crystal	symmetry	system	functional	result
intermetallic NaPtCu	Imma	(101) facet	RPBE	ΔE_CO* (RPBE) -1.60 eV
Sr3GaP3 (strontium gallium phosphide)	Cmce	-	HSE06 hybrid DFT	theoretical lowest direct bandgap 1.38 eV